Simulation summary

PBEsol on r2SCAN geometries gives slip by [10-1] on (101) in germanium dioxide (GeO2) in No. 136 (between atomic planes 0.74 Å apart) (remark: not checked against measurements) a unstable stacking fault energy (relaxed only along the normal) of 3855 mJ/m².